Within DFT (r2SCAN), Mg₄Ca₅Ba (space group P4/mmm) is found to have an interband ε2 (3 eV) of 4.9 and an interband ε2 (5 eV) of 2.4.

Au₆CuCa₂ (space group P3̄m1) was studied in DFT (r2SCAN), where its interband ε2 (0.5 eV) equals 84, its interband ε2 (0.75 eV) equals 47, its interband ε2 (1 eV) equals 32, its interband ε2 (1.25 eV) equals 22, its interband ε2 (1.5 eV) equals 23 and its interband ε2 (2 eV) equals 12.

Within DFT (r2SCAN), NiZr₂Y (space group P4mm) is found to have an interband ε2 (3 eV) of 11 and an interband ε2 (5 eV) of 7.4.

Au₆Ag₃Pd₂ (space group C2/m) was studied in DFT (r2SCAN), where its interband ε2 (0.5 eV) equals 60, its interband ε2 (0.75 eV) equals 19, its interband ε2 (1 eV) equals 12, its interband ε2 (1.25 eV) equals 14, its interband ε2 (1.5 eV) equals 11 and its interband ε2 (2 eV) equals 9.8.

Within DFT (r2SCAN), Rh₈Ca₃B₆ (space group Fmmm) is found to have an interband ε2 (0.5 eV) of 31, an interband ε2 (0.75 eV) of 24, an interband ε2 (1 eV) of 25, an interband ε2 (1.25 eV) of 25, an interband ε2 (1.5 eV) of 24 and an interband ε2 (2 eV) of 16.

Within DFT (r2SCAN), Ga₃RuSc₄ (space group Pmm2) is found to have an interband ε2 (3 eV) of 13 and an interband ε2 (5 eV) of 8.9.

ZnMgCa₄ (space group P4/mmm) was studied in DFT (r2SCAN), where its interband ε2 (0.5 eV) equals 57, its interband ε2 (0.75 eV) equals 27, its interband ε2 (1 eV) equals 19, its interband ε2 (1.25 eV) equals 16, its interband ε2 (1.5 eV) equals 11 and its interband ε2 (2 eV) equals 3.8.

Within DFT (r2SCAN), Rh2GeBi (space group Pmc21) is found to have an interband ε2 (0.5 eV) of 21, an interband ε2 (0.75 eV) of 26, an interband ε2 (1 eV) of 29, an interband ε2 (1.25 eV) of 25, an interband ε2 (1.5 eV) of 24 and an interband ε2 (2 eV) of 24.